Calculated properties

H added to a Ga vacancy near the interface of amorphous HfO2 on amorphous InGa3Zn2O8, a-InGa3Zn2O8 side of interface 1, d = 3.0 Å by r2SCAN (remark: one site in one model; includes a wider rearrangement of the stack; the passivant doesn't stay bonded at the defect; its depth differs with its charge; not checked against measurements) => binding energy relative to interstitial H 4.9 Å into amorphous InGa3Zn2O8, bound positive, midgap Fermi level of amorphous InGa3Zn2O8 0.17 eV